In6GaP6Sb [R3m] was studied in PET-OMAD-S (machine-learned potential), where its shear modulus (Hill average) equals 28.26 GPa, its Young's modulus (Hill average) equals 73.22 GPa, its elastic constant C11 equals 99.53 GPa, its elastic constant C12 equals 40.94 GPa, its elastic constant C13 equals 34.72 GPa and its elastic constant C33 equals 118.3 GPa. Within PET-OMat-S (machine-learned potential), chromium dinitride [P6_3/mmc] is found to have a shear modulus (Hill average) of 240.0 GPa, a Young's modulus (Hill average) of 583.2 GPa, an elastic constant C11 of 557.8 GPa, an elastic constant C12 of 193.3 GPa, an elastic constant C13 of 152.7 GPa and an elastic constant C33 of 1050 GPa. Cs2CdF4 [I4/mmm] was studied in hybrid DFT (HSE06), where its shear modulus (Hill average) equals 14.23 GPa, its Young's modulus (Hill average) equals 37.40 GPa, its elastic constant C11 equals 63.35 GPa, its elastic constant C12 equals 19.20 GPa, its elastic constant C13 equals 20.97 GPa and its elastic constant C33 equals 53.56 GPa. Within SevenNet-l3i5 (machine-learned potential), Al3Fe2Ru [P4/mmm] is found to have a shear modulus (Hill average) of 92.67 GPa, a Young's modulus (Hill average) of 238.4 GPa, an elastic constant C11 of 273.8 GPa, an elastic constant C12 of 134.4 GPa, an elastic constant C13 of 134.9 GPa and an elastic constant C33 of 321.4 GPa. Ga4HgP4Te [R3m] was studied in MACE-MPA-0 (machine-learned potential), where its shear modulus (Hill average) equals 26.66 GPa, its Young's modulus (Hill average) equals 70.78 GPa, its elastic constant C11 equals 104.0 GPa, its elastic constant C12 equals 44.29 GPa, its elastic constant C13 equals 46.70 GPa and its elastic constant C33 equals 137.7 GPa. Within PET-OMat-S (machine-learned potential), Na2CoS2 [Ibam] is found to have a shear modulus (Hill average) of 18.05 GPa, a Young's modulus (Hill average) of 45.67 GPa, a Poisson's ratio (Hill average) of 0.265, a longitudinal speed of sound in a polycrystal of 4.471 km/s, a transverse speed of sound in a polycrystal of 2.528 km/s and an elastic Debye temperature of 309.0 K. CaHHgP [P6_3mc] was studied in MACE-MPA-0 (machine-learned potential), where its shear modulus (Hill average) equals 28.51 GPa, its Young's modulus (Hill average) equals 72.49 GPa, its elastic constant C11 equals 92.09 GPa, its elastic constant C12 equals 39.62 GPa, its elastic constant C13 equals 33.01 GPa and its elastic constant C33 equals 82.01 GPa. GeSi3 [P-4m2] was studied in DFT-PBEsol, where its shear modulus (Hill average) equals 59.23 GPa, its Young's modulus (Hill average) equals 145.0 GPa, its elastic constant C11 equals 174.7 GPa, its elastic constant C12 equals 30.91 GPa and its elastic constant C13 equals 57.71 GPa. OSmSn [P4/nmm] was studied in MACE-MPA-0 (machine-learned potential), where its shear modulus (Hill average) equals 24.04 GPa, its Young's modulus (Hill average) equals 63.92 GPa, its elastic constant C11 equals 99.33 GPa, its elastic constant C12 equals 46.76 GPa, its elastic constant C13 equals 40.58 GPa and its elastic constant C33 equals 107.8 GPa. Within PET-MAD-S 1.6+D3(BJ) (machine-learned potential), ZnSnCl6 [P3] is found to have a shear modulus (Hill average) of 10.65 GPa, a Young's modulus (Hill average) of 28.11 GPa, a highest zone-centre vibration of the computed cell of 370.1 cm⁻¹, an energy relative to the R-3 order of 12.33 meV/atom, a Poisson's ratio (Hill average) of 0.320 and a longitudinal speed of sound in a polycrystal of 3.380 km/s. Within SevenNet-l3i5 (machine-learned potential), AgCo4Pd [F-43m] is found to have a shear modulus (Hill average) of 67.20 GPa, a Young's modulus (Hill average) of 181.8 GPa, an elastic constant C11 of 280.9 GPa, an elastic constant C12 of 167.7 GPa, an elastic constant C44 of 75.38 GPa and a Poisson's ratio (Hill average) of 0.352. Within rigid-ion Morse (force field), nickel titanium oxide [Pnma] is found to have a shear modulus (Hill average) of 104.4 GPa, a Young's modulus (Hill average) of 264.6 GPa, a Poisson's ratio (Hill average) of 0.267, a longitudinal speed of sound in a polycrystal of 7.981 km/s, a transverse speed of sound in a polycrystal of 4.502 km/s and an elastic Debye temperature of 693.0 K. Sc3Cu2Zn [P4/mmm] was studied in PET-OMAD-S (machine-learned potential), where its shear modulus (Hill average) equals 42.15 GPa, its Young's modulus (Hill average) equals 108.5 GPa, its elastic constant C11 equals 121.9 GPa, its elastic constant C12 equals 67.25 GPa, its elastic constant C13 equals 67.10 GPa and its elastic constant C33 equals 119.2 GPa. NTi2Tl [R3m] was studied in MACE-MPA-0 (machine-learned potential), where its shear modulus (Hill average) equals 72.01 GPa, its Young's modulus (Hill average) equals 185.0 GPa, its elastic constant C11 equals 271.2 GPa, its elastic constant C12 equals 97.33 GPa, its elastic constant C13 equals 69.49 GPa and its elastic constant C33 equals 273.4 GPa. Al7P2AsSb4 [R3m] was studied in PET-OMAD-S (machine-learned potential), where its shear modulus (Hill average) equals 29.63 GPa, its Young's modulus (Hill average) equals 76.14 GPa, its elastic constant C11 equals 101.6 GPa, its elastic constant C12 equals 38.38 GPa, its elastic constant C13 equals 33.80 GPa and its elastic constant C33 equals 116.1 GPa. FeRe5 [Cmmm] (at the lattice parameters of Mn5Fe) was studied in DFT-PBEsol, where its shear modulus (Hill average) equals 377.9 GPa, its Young's modulus (Hill average) equals 1012 GPa, its Poisson's ratio (Hill average) equals 0.339, its longitudinal speed of sound in a polycrystal equals 7.757 km/s, its transverse speed of sound in a polycrystal equals 3.825 km/s and its elastic Debye temperature equals 582.5 K. Within MACE-MPA-0 (machine-learned potential), MoPd8 [I4/mmm] is found to have a shear modulus (Hill average) of 66.32 GPa, a Young's modulus (Hill average) of 176.4 GPa, an elastic constant C11 of 282.5 GPa, an elastic constant C12 of 87.22 GPa, an elastic constant C13 of 147.9 GPa and an elastic constant C33 of 226.7 GPa. BaCr2O5 [Pmmn] was studied in CHGNet 0.3.0 (machine-learned potential), where its shear modulus (Hill average) equals 20.28 GPa, its Young's modulus (Hill average) equals 53.65 GPa, its Poisson's ratio (Hill average) equals 0.323, its longitudinal speed of sound in a polycrystal equals 4.211 km/s, its transverse speed of sound in a polycrystal equals 2.154 km/s and its elastic Debye temperature equals 289.6 K. Co3FePt [P2_1/m] was studied in PET-OMat-S (machine-learned potential), where its shear modulus (Hill average) equals 74.09 GPa, its Young's modulus (Hill average) equals 195.0 GPa, its Poisson's ratio (Hill average) equals 0.316, its longitudinal speed of sound in a polycrystal equals 4.851 km/s, its transverse speed of sound in a polycrystal equals 2.517 km/s and its elastic Debye temperature equals 364.9 K. CaCu4O6Pb [P2_1/m] was studied in SevenNet-l3i5 (machine-learned potential), where its shear modulus (Hill average) equals 21.06 GPa, its Young's modulus (Hill average) equals 56.34 GPa, its Poisson's ratio (Hill average) equals 0.337, its longitudinal speed of sound in a polycrystal equals 3.742 km/s, its transverse speed of sound in a polycrystal equals 1.854 km/s and its elastic Debye temperature equals 260.2 K. Within MACE-MPA-0 (machine-learned potential), niobium digermanide [Pnma] is found to have a shear modulus (Hill average) of 96.49 GPa, a Young's modulus (Hill average) of 241.6 GPa, a Poisson's ratio (Hill average) of 0.252, a longitudinal speed of sound in a polycrystal of 6.166 km/s, a transverse speed of sound in a polycrystal of 3.550 km/s and an elastic Debye temperature of 454.5 K. Cu2HgSnTe4 [I-4] was studied in PET-MAD-S 1.6 (machine-learned potential), where its shear modulus (Hill average) equals 17.10 GPa, its Young's modulus (Hill average) equals 45.74 GPa, its elastic constant C11 equals 60.19 GPa, its elastic constant C12 equals 39.94 GPa, its elastic constant C13 equals 40.47 GPa and its elastic constant C33 equals 59.34 GPa. Within SevenNet-0 (machine-learned potential), Ir7Zn [Fm-3m] is found to have a shear modulus (Hill average) of 62.32 GPa, a Young's modulus (Hill average) of 174.6 GPa, an elastic constant C11 of 344.9 GPa, an elastic constant C12 of 266.5 GPa, an elastic constant C44 of 85.04 GPa and a Poisson's ratio (Hill average) of 0.401. Cd2Hg2MgSe5 [C2/m] was studied in PET-OMAD-S (machine-learned potential), where its shear modulus (Hill average) equals 26.32 GPa, its Young's modulus (Hill average) equals 69.44 GPa, its Poisson's ratio (Hill average) equals 0.319, its longitudinal speed of sound in a polycrystal equals 3.563 km/s, its transverse speed of sound in a polycrystal equals 1.835 km/s and its elastic Debye temperature equals 217.7 K. Within MACE-MPA-0 (machine-learned potential), Mo4N4Nb [I4/m] is found to have a shear modulus (Hill average) of 79.44 GPa, a Young's modulus (Hill average) of 219.5 GPa, an elastic constant C11 of 469.2 GPa, an elastic constant C12 of 236.9 GPa, an elastic constant C13 of 186.8 GPa and an elastic constant C33 of 624.9 GPa. Cd5HgS3Te3 [Cm] was studied in Stillinger-Weber (force field), where its shear modulus (Hill average) equals 25.10 GPa, its Young's modulus (Hill average) equals 64.54 GPa, its Poisson's ratio (Hill average) equals 0.286, its longitudinal speed of sound in a polycrystal equals 3.764 km/s, its transverse speed of sound in a polycrystal equals 2.062 km/s and its elastic Debye temperature equals 222.5 K. AsBa [P-6m2] was studied in PET-MAD-S 1.6 (machine-learned potential), where its shear modulus (Hill average) equals 18.15 GPa, its Young's modulus (Hill average) equals 46.43 GPa, its elastic constant C11 equals 69.60 GPa, its elastic constant C12 equals 37.57 GPa, its elastic constant C13 equals 14.19 GPa and its elastic constant C33 equals 53.54 GPa. Within DFT-PBEsol, MgAc2O4 [I4/mmm] is found to have a shear modulus (Hill average) of 79.89 GPa, a Young's modulus (Hill average) of 201.9 GPa, an elastic constant C11 of 259.2 GPa, an elastic constant C12 of 63.83 GPa and an elastic constant C13 of 96.27 GPa. Within PET-MAD-S 1.6 (machine-learned potential), BMg2Pd6 [Fm-3m] is found to have a shear modulus (Hill average) of 54.69 GPa, a Young's modulus (Hill average) of 144.4 GPa, an elastic constant C11 of 197.3 GPa, an elastic constant C12 of 102.5 GPa, an elastic constant C44 of 60.16 GPa and a Poisson's ratio (Hill average) of 0.321. Within SevenNet-0 (machine-learned potential), La2O6PbZr [R3] is found to have a shear modulus (Hill average) of 31.84 GPa, a Young's modulus (Hill average) of 85.46 GPa, an elastic constant C11 of 174.3 GPa, an elastic constant C12 of 107.5 GPa, an elastic constant C13 of 62.70 GPa and an elastic constant C33 of 85.48 GPa. Ta3V5 [P4/mmm] was studied in PET-OMAD-S (machine-learned potential), where its shear modulus (Hill average) equals 22.55 GPa, its Young's modulus (Hill average) equals 64.79 GPa, its elastic constant C11 equals 237.3 GPa, its elastic constant C12 equals 143.2 GPa, its elastic constant C13 equals 132.5 GPa and its elastic constant C33 equals 244.0 GPa. Within CHGNet 0.3.0 (machine-learned potential), CdZrF6 [R-3] (remark: doubtful: the cell is unstable against strain in DFT) is found to have a shear modulus (Hill average) of 9.05 GPa, a Young's modulus (Hill average) of 19.15 GPa, an elastic constant C11 of 19.85 GPa, an elastic constant C12 of -9.55 GPa, an elastic constant C13 of 12.64 GPa and an elastic constant C33 of 39.03 GPa.